Within optPBE-vdW, cubic Ce3SnO8 [Pm-3m, No. 221] (remark: doubtful: the cell and its end members may not have kept one structure) is found to have an energy of mixing ΔE_mix (reference states: CeO2 and SnO2, both in space group Fm-3m) of 80.73 meV/atom.
tetragonal CeSnO4 [P4/mmm, No. 123] was studied in r2SCAN+rVV10, where its energy of mixing ΔE_mix (reference states: CeO2 and SnO2, both in space group Fm-3m) equals 126.1 meV/atom.